{"formula": "PbSnTe2", "sg": "#160", "case": "+2.4% axial strain along [1-100] at fixed cross-section", "xc": "GGA-PBEsol", "lowest optical phonon at the zone centre (negative if imaginary) [cm⁻¹]": 48.25}
{"formula": "Cr2Ta2C3", "sg": "C2/m", "xc": "PET-OMat-S (machine-learned potential)", "lowest optical phonon at the zone centre (negative if imaginary) [cm⁻¹]": 134.1}